First-principles data

WNb (Pm-3m), at 4 GPa
functional: PET-MAD-S 1.6 (machine-learned potential)
V/N: 16.6 Å^3/atom

ordered Hf0.5Zr0.5SnSe4, 2D slab, uniaxial strain of +1.2% parallel to the shortest primitive vector
functional: LDA
electron work function: 6.01 eV

P3Sb (No. 6)
functional: PET-OMAD-S (machine-learned potential)
V/N: 20.2 Å^3/atom

β-V2H (No. 12)
functional: PBE
V/N: 9.6 Å^3/atom

ordered Si0.25Ge0.75O2 (No. 5), +2% uniaxial deformation along [100]
functional: PBEsol
longest O bond length in the first coordination shell: 1.758 Å
average lateral strain: -0.327 %

Si5C3Ge2 (No. 8), +3.6% uniaxial deformation along [001]
functional: rev-vdW-DF2
DOS within ~0.2 eV of EF: 0.232 states/eV per atom

Ga4N2PAs (No. 6), +1.6% equibiaxial strain in (010)
functional: PBEsol
V/N: 16.4 Å^3/atom

Mg2Co3Pd3C2 (No. 115)
functional: MACE-MPA-0 (machine-learned potential)
V/N: 12.3 Å^3/atom